Calculated properties

Task: estimate the DFT-PBEsol result for Hf2Ta3CN4 (Cm).
Answer: average volume per atom 11.0 Å^3/atom